## α-cristobalite SiO2(101) with 4.9 single silanols per nm², band of the symmetric Si-C stretch of CH3 bonded to Si (mixed with the motion of the slab's own bonds; symmetric Si-O stretch of O bonded to two Si; one mode per cell) at the reacting site after the step O-H* + SiMe3(OEt) → O-SiMe2(OEt)* + CH4, 1.6 nm² cell
r2SCAN+rVV10 results
remark: not checked against measurements; the product may have lower forms; less sure, as it couples to atoms that were held
absolute IR intensity A per cell (E-field perpendicular to the surface): 6.7 km/mol